Calculated properties

crystal, space group, method, net spin moment [μ_B/atom]
strontium metaniobate (SrNb2O6), "Amm2, orthorhombic", r²SCAN, 0.00